Simulation summary

Mo2TeSe3, sheet | PBEsol | enthalpy of mixing from the two-dimensional end members MoTe2 and MoSe2 of the same structure type -18.35 meV per atom